Simulation summary

According to r²SCAN ΔSCF, an In atom (neighbours O at 2.13, 2.14, 2.14, 2.23 and 2.29 Å; H at 1.90 Å; nearest metal Zn at 2.99 Å; 1.9 Å from the defect) at interstitial H (charge -1; as H on metal; nearest metals In at 1.9 Å, In at 1.9 Å, Ga at 3.2 Å, Ga at 3.2 Å and Zn at 3.3 Å) in amorphous InGaZnO4 of low density (4.75 g/cm³) (remark: not checked against measurements; a learned potential made the glass; usually not the lowest form at this charge; includes a lasting rearrangement of the glass; without the cell's charged background, about 0.2 eV higher per unit of positive charge) has an In 3d BE shift vs. mean In BE of the defect-free film of -0.28 eV.